Hf9W4As [No. 194]
functional: PBEsol+DMFT at 600 K with a fixed double counting
magnetic ions' share of the states at the poorer edge of the gap by DMFT, taken as 0 if there is no gap or a wide band sets it: 0.00 %

AlS [R3m]
functional: r2SCAN+rVV10
net moment: 0.0 μB per atom

ZrNF [R-3m]
functional: r²SCAN
shear modulus: 17 GPa
Young's modulus: 46 GPa

La3Ni2Ge2 [No. 71]
functional: GGA-PBEsol
shear modulus: 21 GPa
Young's modulus: 57 GPa